r2SCAN ΔSCF on r2SCAN+rVV10 geometries predicts that a surface Zr atom (bonded to 6 O, and to O of the adsorbate; 1.1 Å below the adsorbate-free surface's top heavy atom) beside the adsorbed product of the step O-HfCl3* + H2O → O-HfCl2(OH)* + HCl (earlier: HfCl4 binds at O-H and loses Cl as HCl) on surface-hydroxylated m-ZrO2(001) (7.5 OH_br/nm²) (coverage 0.93 per nm²) (remark: its lab check passed, but had no case like this; the product may have lower forms; less sure for a transition metal in a compound) has a XPS chemical shift of Zr 3d5/2 from the substrate component of 0.24 eV, an initial-state part of BE(Zr 3d5/2) − BE(substrate Zr 3d5/2) of 0.07 eV and a ΔBE_final(Zr 3d5/2) vs. substrate peak of 0.17 eV.